DFT results

| Crystal | Symmetry | Case | Theory | Calculated band gap [eV] |
|---|---|---|---|---|
| GeSSe | Ima2 | on the lattice of SiSSe | HSE06+D3 | 2.6 |